Simulation summary

harmonic transition-state theory on r2SCAN+rVV10//rev-vdW-DF2 run on Ti(NH₂)Br₄* → Ti(NH)Br₄* + H* on N/Ti-terminated TiN(100) (remark: the same calculation in rev-vdW-DF2 missed its lab check on barriers) finished: log10 of the forward rate constant in s⁻¹ at 200 °C = 0.3, log10 of the forward rate constant in s⁻¹ at 300 °C = 2.5, log10 of the forward rate constant in s⁻¹ at 400 °C = 4.0, common logarithm of the rate constant of the back reaction in s⁻¹ per site, at 300 °C and unit coverages = 6.7